Computed values

When Ac3UO7 (space group Cmcm) is calculated with HSE06, the average volume per atom is 17.4 Å³ per atom.

When a (110) slab of Co₂GaTi (space group #225) (slab: large) is calculated with r2SCAN, the r2SCAN-calculated oxygen adsorption energy ΔE_O is -1.89 eV.

We ran r²SCAN+U on AgO₈S₂V (space group #12) and found that its average volume per atom is 12.8 Å³ per atom.

When ordered Hg₀.₅Cd₀.₅Se (space group #115) is calculated with r²SCAN+rVV10, the ρ is 6.81 g/cm^3, the energy relative to competing phases is 17 meV atom⁻¹ and the atomisation energy per atom is 2.34 eV/atom.

When HgSe₄SnTl₂ (space group #121) is calculated with r2SCAN, the enthalpy of formation is -0.44 eV/atom.

When perovskite-type BDyRh₃ is calculated with PBEsol (remark: 4f moments left out), the net spin moment is 0.00 Bohr magnetons per atom.

When Hf₄O₃₂Sr₂₃Ti (space group #65) is calculated with r²SCAN0, the ρ is 5.39 g/cm^3 and the energy relative to competing phases is 50 meV atom⁻¹.

When In₁₂Pt₇Sr₂ (space group #174) is calculated with r2SCAN, the net spin moment is 0.00 Bohr magnetons per atom.

When a (001) slab of CuTiW (space group #129) is calculated with r2SCAN, the r2SCAN-calculated hydrogen adsorption energy ΔE_H is -0.79 eV, the r2SCAN Ead(OH) is -2.222 eV and the atomic hydrogen adsorption energy minus OH adsorption energy from the r²SCAN meta-GGA is 1.44 eV.

When Cs4Au7Sn2 (space group R-3m) is calculated with r2SCAN, the net spin moment is 0.00 Bohr magnetons per atom.

We ran r2SCAN on Li₂O₃V (space group #12) and found that its average volume per atom is 8.5 Å³ per atom.

We ran the study of a defect (r²SCAN, against HSE06's band edges) on a Na interstitial (Naᵢ) in NbO₄Sn (space group #8) and found that its formation energy of the defect with the Fermi level at mid-gap, under growth conditions that favour it is 0.59 eV and its interstitial formation energy at mid-gap (elemental reference) is -1.47 eV.

When Al₄Ge₂NiSc₂ (space group #139) is calculated with r²SCAN+rVV10, the bulk elastic modulus is 106 GPa.

When AlSi₃W₂ (space group #99) is calculated with r2SCAN, the ρ is 9.59 g/cm^3, the energy relative to competing phases is 11 meV atom⁻¹, the atomisation energy per atom is 5.86 eV/atom and the total DOS at the Fermi energy is 0.32 per eV per atom.

When LaSb₄Y₃ (space group #65) is calculated with r²SCAN+rVV10, the shear modulus μ is 38 GPa and the E is 96 GPa.

We ran r2SCAN on NbO₄₈Pb₁₅Zr₁₆ (space group #1) (remark: the magnetic order is undecided) and found that its net spin moment is 0.04 Bohr magnetons per atom.

When a (103) slab of TiW₃ (space group #71) is calculated with r2SCAN, the E_surf is 3.43 J/m2.

When the (0001) surface of Ti2Ni3Be (space group P63/mmc) is calculated with r2SCAN, the E_surf is 2.21 J/m2.

When CHfTi (space group #12) is calculated with r2SCAN, the enthalpy of formation is -0.70 eV/atom.

We ran r2SCAN on a neutral Ni vacancy defect (VNi) in Fe₄Ni₅Zn (space group #47) (at the Ni-rich extreme) and found that its ΔEf is 1.59 eV.

We ran r2SCAN on Li2MgSiSe4 (space group Pmn21) and found that its net spin moment is 0.00 Bohr magnetons per atom.

When a (100) slab of Sb₂SiTi₅ (space group #140) is calculated with RPBE, the RPBE E_ads(H₂O, molecular) is -0.71 eV.

We ran r2SCAN on Lu2Ni2In (space group Cmmm) and found that its average volume per atom is 19.1 Å³ per atom.

We ran r2SCAN on MoPd4 (space group R-3m) and found that its ρ is 11.57 g/cm^3, its energy relative to competing phases is 68 meV atom⁻¹, its atomisation energy per atom is 4.42 eV/atom and its total DOS at the Fermi energy is 1.20 per eV per atom.

We ran G0W0 from r²SCAN on Be₂MgSe₃ (space group #36) and found that its calculated G0W0 band gap is 5.19 eV.

We ran HSE06 on CuGePS (space group #29) and found that its enthalpy of formation is -0.30 eV/atom.

When layered hexagonal MgMoN₂ (temperature: 300, doping: 20) is calculated with r²SCAN with spin-orbit coupling, the conductivity effective mass at an electron concentration of 10²⁰ cm⁻³ and 300 K is 0.65 m_0, the peak thermoelectric power factor (PF) for electrons at 300 K with a constant relaxation time of 10 fs is 21.6 μW/(cm K²), the n-type PF_max (best axis, 300 K, τ = 10 fs) is 32.5 μW/(cm K²), the conductivity effective mass at a hole concentration of 10²⁰ cm⁻³ and 300 K is 0.48 m_0, the (S²σ)_max for hole doping (CRTA, τ = 10 fs, T = 300 K) is 3.2 μW/(cm K²) and the maximum p-type power factor along the best axis at 300 K (τ = 10 fs) is 4.2 μW/(cm K²).

We ran RPBE on a (001) slab of PSY (space group #62) and found that its RPBE ΔE_ads(*H) is 0.75 eV.

When a (11-20) slab of CGa₃N₃Si (space group #156) is calculated with r2SCAN, the E_surf is 2.13 J/m2.

When Ga12Al4AsP15 (space group R3m) is calculated with r²SCANh, the enthalpy of formation is -0.59 eV/atom.

We ran r2SCAN on DyP₃Pt₄ (space group #123) and found that its ρ is 13.03 g/cm^3, its energy relative to competing phases is 321 meV atom⁻¹ and its total DOS at the Fermi energy is 0.44 per eV per atom.

When CdGe₂I₆ (space group #162) is calculated with r²SCAN+rVV10, the shear modulus μ is 10 GPa and the E is 24 GPa.